Compound	Symmetry	Case	Method	Remark	Result
Mo₃Rh₂Co	P6̄m2	at 4 GPa	PBEsol	-	mean atomic volume 14 Å3/atom
TaRu₄CN₄	P3m1	-	r²SCAN	-	ΔE_f 0.3 eV/atom
MgAl₂TiO₆	R3̄	-	vdW-DF-C09	-	calculated band gap E_g 3.3 eV
ZrCoNiSi₂	I4̄m2	-	r2SCAN+SOC	-	magnetic moment 0.3 Bohr magnetons per atom
Sr₂YLuAg₂Se₆	Cm	-	r²SCAN	-	ΔE_f -1.7 eV/atom
K2SCl4	I4/mmm	-	PBE0	-	calculated band gap E_g 4.3 eV
Ti4ZrS5Se5	P3m1	on the lattice of Hf4ZrS5Se5	HISS	-	calculated lowest direct band-gap energy E_dir 0.746 eV
ordered MgTe₀.₂₅S₀.₇₅	P4̄3m	-	PBEsol	doubtful	hole conductivity effective mass (directional harmonic mean) 0.714 m_e
LaIn₂SbTe₆	Pm	-	r²SCAN	-	hole conductivity effective mass (directional harmonic mean) 0.551 m_e
Mg4IrCu	I422	-	PET-OMAD-S (machine-learned potential)	without LO-TO splitting	highest phonon wavenumber at q = 0 (without LO–TO splitting) 294 1/cm
Mg₂PdO₄	Cmmm	-	WC	-	calculated lowest direct band-gap energy E_dir 1.599 eV
Cs₃F₂Br	P3̄m1	-	HSE06+BSE	-	ground-state direct-exciton binding energy 0.817 eV; first bright exciton energy E_X 4.600 eV; RI at 589 nm (incl. excitons) 1.705
LaNiAl	C2/m	-	PBEsol	-	density of electronic states g(E) within roughly 0.2 eV on either side of the Fermi level 0.497 states/eV per atom; G_Hill 35.82 GPa; polycrystalline Young's modulus (Hill) 92.37 GPa; ⟨ρλ⟩ (orientational average) 23.01 10⁻¹⁶ Ω m²; Hill-averaged Poisson ratio 0.289; polycrystalline P-wave velocity 4.427 km s⁻¹
TaNb₂Mo₂Rh	I4mm	at 12 GPa	r²SCAN	-	frequency of the lowest Γ-point optical mode (negative values denote imaginary frequencies) 78.23 1/cm
Au₂AgCuIn₂	P4̄m2	-	SevenNet-l3i5 (machine-learned potential)	-	frequency of the lowest Γ-point optical mode (negative values denote imaginary frequencies) 45.52 1/cm
BaSeSO₆	R3	-	SevenNet-0+D3(BJ) (machine-learned potential)	-	Debye temperature from elastic constants 140.4 K